Within r2SCAN+rVV10, (ethylcyclopentadienyl)(pyrrolyl)ruthenium adsorbed on amorphous SiO2 with 4.1 OH per nm² (1.45 nm² cell) (remark: one patch of a glass that a learned potential made; the slab has a lower form) is found to have a shortest distance from the molecule's N to the surface's H of 1.61 angstrom and an adsorbate net charge from Bader analysis of 0.10 e.

(cyclopentadienyl)tris(dimethylamido)hafnium adsorbed on Cu₂O(100) model of the Cu native oxide, with 5.6 bridging OH sites per nm² (in-plane cell area 1.43 nm²) was studied in r2SCAN+rVV10, where its shortest distance from the molecule's N to the surface's H equals 1.79 angstrom and its adsorbate net charge from Bader analysis equals 0.03 e.

(dimethylamino)trimethylsilane adsorbed on NH-functionalized TiN(111) with all sites of the next N plane taken by NH (in-plane cell area 0.93 nm²) was studied in r2SCAN+rVV10, where its shortest distance from the molecule's N to the surface's H equals 2.19 angstrom and its adsorbate net charge from Bader analysis equals 0.01 e.

Pyridine adsorbed on AlN(0001) with every outermost Al atom capped, 75% by NH₂ and 25% by NH₃ (in-plane cell area 1.00 nm²) was studied in r2SCAN+rVV10 (remark: the polar slab has an unscreened field), where its shortest distance from the molecule's N to the surface's H equals 2.64 angstrom and its adsorbate net charge from Bader analysis equals 0.01 e.